We ran r2SCAN meta-GGA on a Zn atom (bonded to 4 O; 3.64 Å from the defect) at an O vacancy holding one H (charge -1; as H on metal; the missing O was bonded to 2 In and 2 Zn; nearest metals Zn at 1.7 Å, In at 1.8 Å, Zn at 2.0 Å, In at 2.4 Å and In at 3.5 Å) in amorphous In-Ga-Zn oxide (In:Ga:Zn = 2:1:3) (remark: such values missed their lab check; a learned potential made the glass; it may ionize in a larger cell; metals trap two of the electrons, and in HSE06 such forms are almost never as stable as charge +1) and found that its ⁶⁷Zn quadrupole coupling C_Q (eQV_zz/h) is 15.0 MHz and its η_Q is 0.44.